Simulation summary

Formula & Space group & Theory & Result \\
\hline
triclinic C18H20CuN4O6 & No. 2 & r²SCAN+rVV10 & ΔEf -0.23 eV/atom \\
orthorhombic Ga8Ir3Yb3 & No. 71 & DFT-r2SCAN & Fermi-level DOS including spin-orbit effects 1.44 per eV per atom \\
PdPt14Ge & Cmmm & DFT-r2SCAN & perceptual lightness L* 88; a* coordinate in CIELAB color space 1; b* value 5; chroma (C*ab) 5 \\
cubic Hf2IrMo & No. 225 & DFT-r2SCAN & average Bader volume per Hf atom 13.1 Å^3; average Bader volume per Mo atom 19.3 Å^3; average Bader volume per Ir atom 24.3 Å^3 \\
tetragonal AlNbNi6 & No. 123 & DFT-r2SCAN & bandwidth of hyperbolic dispersion 0.00 eV; absorptive part ε2 of the interband dielectric function averaged from 800 to 2500 nm 48 \\
MnPa2Se6 & P21/c & DFT-r2SCAN & volume magnetization μ0M 0.27 T \\
monoclinic MnSc5 & No. 12 & DFT-r2SCAN & mean Mn spin magnetic moment including the spin polarization it induces 2.3 Bohr magnetons \\
tetragonal MgPd7Te2 & No. 139 & DFT-r2SCAN & absorptive part ε2 of the interband dielectric function averaged from 800 to 2500 nm 41 \\
BaGa2Si2O8 & C2/c & DFT-r2SCAN & Si 3p electron count per atom (filled states) 0.9; occupied Si 3p band center relative to the valence band maximum -3.50 eV; O 2p electron count per atom (filled states) 5.1; occupied O 2p band center relative to the valence band maximum -2.06 eV \\
2H-plumbous iodide & - & r²SCAN+rVV10 shifted to the HSE06 gap & direct absorption edge (α = 1 μm⁻¹) 3.24 eV; theoretical E_onset − Eg 0.30 eV; direct absorption edge (α = 10 μm⁻¹) 3.73 eV; α_dir(589 nm) 0.00 per μm; ideal solar conversion efficiency of a 0.5 micron thick PV cell without phonon-assisted absorption 3.1 % \\
monoclinic As3Ge2Si & No. 12 & r²SCAN+rVV10 & Si-site Vzz -1.35 ×10²¹ V/m²; asymmetry parameter η of the Si EFG tensor 0.06 \\
tetragonal Ga5V2 & No. 127 & DFT-r2SCAN & magnetization M 0.00 μ_B/atom \\